{"formula": "Mg2CuZnO4", "sg": "P4/mmm", "xc": "DFT (r2SCAN)", "density of states within about 0.2 eV of the Fermi level [states/eV per atom]": 0.175}
{"formula": "trigonal AlGeHPb", "sg": "P3m1", "case": "+3% strain along the [0001] axis, no transverse cell relaxation", "xc": "DFT (PBEsol)", "density of states within about 0.2 eV of the Fermi level [states/eV per atom]": 0.126, "energy relative to the unstrained cell [meV/atom]": 2.672, "uniaxial stress, positive in tension [GPa]": 1.485}
{"formula": "S₃SeTi₂", "case": "two-dimensional crystal", "xc": "rVV10", "remark": "doubtful", "density of states within about 0.2 eV of the Fermi level [states/eV per atom]": 0.154}
{"formula": "PtRu2", "sg": "I4/mmm", "xc": "DFT (PBE)", "density of states within about 0.2 eV of the Fermi level [states/eV per atom]": 0.907, "mean Fermi velocity [10⁵ m/s]": 5.301}
{"formula": "HfMoC", "sg": "P31m", "xc": "DFT (r2SCAN)", "density of states within about 0.2 eV of the Fermi level [states/eV per atom]": 0.522}
{"formula": "monoclinic IrSi₄Ti₃", "sg": "Pm", "case": "ε_biax = -0.8% in the (001) plane", "xc": "DFT (r2SCAN)", "density of states within about 0.2 eV of the Fermi level [states/eV per atom]": 0.502, "energy relative to the unstrained cell [meV/atom]": 1.565, "mean in-plane stress, positive in tension [GPa]": -2.011}
{"formula": "trigonal CNbPbSn", "sg": "P3m1", "case": "under an applied pressure of 2 GPa", "xc": "DFT (PBE)", "density of states within about 0.2 eV of the Fermi level [states/eV per atom]": 0.667, "mean Fermi velocity [10⁵ m/s]": 3.765}
{"formula": "L21 GeMnRh₂", "xc": "DFT (r2SCAN)", "density of states within about 0.2 eV of the Fermi level [states/eV per atom]": 0.298, "mean Fermi velocity [10⁵ m/s]": 5.640, "spin polarisation near the Fermi level [%]": 70.93, "largest spin moment on one atom [μB]": 3.871}